First-principles data

MgLa2Al [P4/mmm, no. 123], Mg_{Al}^0, 32-atom simulation cell, with respect to the elemental phases by r2SCAN+SOC (remark: doubtful: it includes the strain energy of another functional's geometry) -> formation energy 0.47 eV
LaY3Te4 [Cmmm, no. 65], V_{Te}^0 (next to 1 La and 5 Y), 48-atom simulation cell, with respect to the elemental phases by rev-vdW-DF2 (remark: doubtful: it includes the strain energy of another functional's geometry) -> formation energy 3.22 eV
ZrTi3C2 [P-3m1, no. 164], Zr_{Ti}^0, 36-atom simulation cell, with respect to the elemental phases by r2SCAN meta-GGA -> formation energy 0.22 eV
HfZr2Ti3N6 [P2/m, no. 10], C_{i}^0, 24-atom simulation cell, with respect to the elemental phases by r2SCAN meta-GGA -> formation energy 3.45 eV
InGaB2N4 [I-42m], neutral Ga-on-B antisite, 72-atom cell, from the pure elements by SevenNet-l3i5+D3(BJ) (machine-learned potential) -> formation energy -0.22 eV
RbBaHgBi [F-43m, no. 216], Hg_{Ba}^0, 32-atom simulation cell, with respect to the elemental phases by r2SCAN+D4 (remark: doubtful: it includes the strain energy of another functional's geometry) -> formation energy 2.79 eV
Ti2Pt3Ni3 [Pmmm, no. 47], Pt_{Ti}^0, 32-atom simulation cell, with respect to the elemental phases by r2SCAN meta-GGA -> formation energy 2.77 eV
NbCo6Al5 [Cmmm], neutral Co vacancy (next to 6 Al, 6 Co and 2 Nb), 36-atom cell, from the pure elements by SOGGA (remark: doubtful: it includes the strain energy of another functional's geometry) -> formation energy 1.25 eV
TaWV2S8 [P-6m2, no. 187], v_{S}^0 (site 4 of 4), 36-atom simulation cell, with respect to the elemental phases by rVV10 -> formation energy 3.38 eV
NbTi3Si3Ge [Pm, no. 6], V_{Nb}^0, 32-atom simulation cell, with respect to the elemental phases by PET-OMat-S (machine-learned potential) (remark: doubtful: the cell, or its vacuum, may be too small for this result) -> formation energy 0.77 eV
HfSbSe4 [C2/m], neutral Hf vacancy, 36-atom cell, from the pure elements by MACE-MPA-0 (machine-learned potential) (remark: doubtful: it includes the strain energy of another functional's geometry) -> formation energy 6.21 eV
Sn5Ge5Si6 [P1, no. 1], Sn_{Ge}^0 (site 1 of 5), 32-atom simulation cell, with respect to the elemental phases by SevenNet-l3i5+D3(BJ) (machine-learned potential) -> formation energy 0.22 eV
Ti2MoAlC2 [P6_3mc, no. 186], V_{Al}^0, 48-atom simulation cell, with respect to the elemental phases by DFT (PBEsol) -> formation energy 3.18 eV
Sr2FeO3F [I4mm, no. 107], V_{O}^0 (next to 1 Fe), 28-atom simulation cell, with respect to the elemental phases by DFT (PBEsol) (remark: doubtful) -> formation energy 4.71 eV
K2SnSeTe [P-1, no. 2], Sn_{Se}^0, 30-atom simulation cell, with respect to the elemental phases by DFT (PBEsol) -> formation energy 3.10 eV
NbPd14Al [P4/mmm], neutral Pd vacancy (site 4 of 5), 32-atom cell, from the pure elements by SOGGA (remark: doubtful: it includes the strain energy of another functional's geometry) -> formation energy 1.89 eV
LiH3Se2O6 [P1, no. 1], Se_{i}^0, 72-atom simulation cell, with respect to the elemental phases by optB88-vdW (remark: doubtful: it includes the strain energy of another functional's geometry) -> formation energy 1.99 eV
NbNiSn [P6_3/mmc, no. 194], Sn_{Nb}^0, 36-atom simulation cell, with respect to the elemental phases by PET-OMat-S (machine-learned potential) -> formation energy 0.86 eV
Ca2Mg6Y [P6/mmm, no. 191], V_{Mg}^0, 27-atom simulation cell, with respect to the elemental phases by HSE06 hybrid DFT (remark: doubtful: it includes the strain energy of another functional's geometry) -> formation energy 1.14 eV
Zr2AuAg [P4/mmm, no. 123], C_{i}^0, 32-atom simulation cell, with respect to the elemental phases by r2SCAN+SOC -> formation energy -0.61 eV
InGaAlP3 [Pm, no. 6], In_{P}^0 (next to 1 Al, 1 Ga and 2 In), 24-atom simulation cell, with respect to the elemental phases by r2SCAN meta-GGA (remark: doubtful) -> formation energy 3.22 eV
LiRuO3 [C2/m], neutral O vacancy (site 1 of 2), 30-atom cell, from the pure elements by optB88-vdW (remark: doubtful: it includes the strain energy of another functional's geometry) -> formation energy 3.38 eV
Ga2Al2N3As [P1, no. 1], V_{Ga}^0 (site 3 of 4), 32-atom simulation cell, with respect to the elemental phases by DFT (PBEsol) -> formation energy -0.03 eV
Zr4N [Pm-3m, no. 221], V_{Zr}^0 (12-fold site), N-rich limit, 40-atom supercell by DFT (PBEsol) (remark: doubtful) -> formation energy 1.30 eV
Ta4Nb4CN3 [P3m1, no. 156], V_{N}^0 (site 2 of 3), 48-atom simulation cell, with respect to the elemental phases by BEEF-vdW (remark: doubtful: it includes the strain energy of another functional's geometry) -> formation energy 2.72 eV
CuAlTiS4 [Imma], neutral S vacancy (next to 1 Al, 1 Cu and 2 Ti), 28-atom cell, from the pure elements by DFT (PBEsol) -> formation energy 2.74 eV
Sr2Pt3PdSi4 [P-4m2, no. 115], V_{Si}^0 (site 1 of 3), 30-atom simulation cell, with respect to the elemental phases by PET-OMat-S (machine-learned potential) -> formation energy 1.16 eV
MgY3N [Pm-3m, no. 221], Mg_{Y}^0, 40-atom simulation cell, with respect to the elemental phases by HSE06 hybrid DFT (remark: doubtful: it includes the strain energy of another functional's geometry) -> formation energy 0.88 eV
Ga2B4As3Sb3 [P3m1, no. 156], As_{B}^0 (site 2 of 4), 36-atom simulation cell, with respect to the elemental phases by PBEsol+D3(BJ) (remark: doubtful: it includes the strain energy of another functional's geometry) -> formation energy 1.85 eV
Sc4Rh3Cu [P4/mmm, no. 123], N_{i}^0, 32-atom simulation cell, with respect to the elemental phases by PET-MAD-S 1.6 (machine-learned potential) -> formation energy -2.05 eV
IrCu2Al9 [P4/mmm, no. 123], V_{Cu}^0, 48-atom simulation cell, with respect to the elemental phases by r2SCAN-L (remark: doubtful: it includes the strain energy of another functional's geometry) -> formation energy 0.62 eV
BaPt2Zn2 [I4/mmm, no. 139], V_{Ba}^0, 25-atom simulation cell, with respect to the elemental phases by r2SCAN meta-GGA -> formation energy 3.90 eV